Q: What does DFT (r2SCAN) give for Pa2Ac2O7 (Fd-3m)?
A: The effective mass of electrons is 31.00 m₀.

Q: What does DFT (r2SCAN) give for lanthanum oxytelluride (P63/mmc)?
A: The ⟨V_Bader⟩(La) is 20.5 Å^3, the ⟨V_Bader⟩(O) is 16.1 Å^3 and the ⟨V_Bader⟩(Te) is 40.4 Å^3.